Task: estimate the r²SCAN result for Mg3Al2SiO8 (Cm) (+0.5% biaxial strain in the (010) plane).
Answer: maximum distance from Mg to its first-shell neighbors 2.047 Å and (010) out-of-plane strain -0.372 %

Task: estimate the HSE06 result for MgB4 (Pnma) (+3.6% biaxial strain in the (001) plane).
Answer: maximum distance from Mg to its first-shell neighbors 2.460 Å and (001) out-of-plane strain -2.482 %

Q: What does r²SCAN give for LiMgIr4Sn4 (Pmm2)?
A: The maximum distance from Mg to its first-shell neighbors is 3.280 Å.

Q: What does HSE06 give for orthorhombic MgS4Ta2 (No. 44) (P = 8 GPa)?
A: The maximum distance from Mg to its first-shell neighbors is 2.531 Å and the ΔV/V is -6.542 %.